Calculated properties

Calculations on the reaction O-Co(C5H5)* + N2H4 → O-Co(NHNH2)* + CpH (co-reactant's ligand exchange; following O-H* + CoCp2 → O-Co(C5H5)* + CpH; the grafted Co is bonded to one O and one OH of the surface) on α-cristobalite SiO2(101) surface with a single-silanol density of 4.9 nm⁻² (A = 1.63 nm² per surface cell) with transition-state theory on HSE06-D3(BJ)//r²SCAN+rVV10 (remark: r2SCAN+rVV10 missed its lab check on barriers; a lower path may exist; a spin crossing wasn't calculated; its electronic state is in doubt; the reference surface isn't in its lowest form; this method's largest rise lies between other states) yield a base-10 logarithm of the per-site rate (s⁻¹, per free site) of barrier crossing from the gas at 1 Torr and 300 °C of -4.3 and a base-10 logarithm of the per-site rate (s⁻¹, per free site) of barrier crossing from the gas at 1 Torr and 400 °C of -3.6.

With transition-state theory on rev-vdW-DF2//r²SCAN+rVV10, we obtain for the reaction NH2* + H2O2 → OOH* + NH3 (surface group's replacement) on amorphous Si3N4 with 4.3 NH2 and 4.3 NH per nm² (1.16 nm² cell) (remark: not checked against measurements; its edge-sharing tetrahedra may be unusually reactive; one patch of a glass that a learned potential made) a log10 reaction rate (s⁻¹ per free site, from the gas, 1 Torr, 200 °C) of -1.2, a log10 reaction rate (s⁻¹ per free site, from the gas, 1 Torr, 300 °C) of -1.0, a log10 reaction rate (s⁻¹ per free site, from the gas, 1 Torr, 400 °C) of -0.8, a base-10 logarithm of the forward reaction rate constant (s⁻¹) from the adsorbed complex at 100 °C of -2.3, a base-10 logarithm of the forward reaction rate constant (s⁻¹) from the adsorbed complex at 200 °C of 0.7 and a base-10 logarithm of the forward reaction rate constant (s⁻¹) from the adsorbed complex at 300 °C of 2.6.

With transition-state theory on rev-vdW-DF2//r²SCAN+rVV10, we obtain for the reaction SiCl4(g) → SiCl3* + Cl* (dissociative adsorption; SiCl3 goes to the Ge rest atom and Cl to the Ge adatom) at an adatom and the nearest rest atom (bare Ge and bare Ge) on clean Ge(111) 2×2 surface with Ge adatoms (A = 1.66 nm² per surface cell) (remark: r2SCAN+rVV10 missed its lab check on barriers) a base-10 logarithm of the per-site rate (s⁻¹, per free site) of barrier crossing from the gas at 1 Torr and 300 °C of -0.7, a base-10 logarithm of the per-site rate (s⁻¹, per free site) of barrier crossing from the gas at 1 Torr and 400 °C of -0.4, a base-10 logarithm of the per-site rate (s⁻¹, per free site) of barrier crossing from the gas at 1 Torr and 500 °C of -0.1, a log10 of the surface reaction rate constant in s⁻¹, starting from the adsorbed state, at 300 °C of 6.7, a log10 of the surface reaction rate constant in s⁻¹, starting from the adsorbed state, at 400 °C of 7.5 and a log10 of the surface reaction rate constant in s⁻¹, starting from the adsorbed state, at 500 °C of 8.0.

Calculations on the reaction Si-H* + AlMe3 → Si-AlMe2* + CH4 (ligand exchange on a hydrogen-ended surface) on (110) face of silicon with one hydrogen atom chemisorbed on every outermost atom (in-plane supercell area of 1.25 nm²) with transition-state theory on rev-vdW-DF2//r²SCAN+rVV10 (remark: not checked against measurements) yield a log10 reaction rate (s⁻¹ per free site, from the gas, 1 Torr, 100 °C) of -8.5, a log10 reaction rate (s⁻¹ per free site, from the gas, 1 Torr, 200 °C) of -6.7, a log10 reaction rate (s⁻¹ per free site, from the gas, 1 Torr, 300 °C) of -5.5, a log10 reaction rate (s⁻¹ per free site, from the gas, 1 Torr, 400 °C) of -4.6, a base-10 logarithm of the forward reaction rate constant (s⁻¹) from the adsorbed complex at 100 °C of -1.3 and a base-10 logarithm of the forward reaction rate constant (s⁻¹) from the adsorbed complex at 200 °C of 1.7.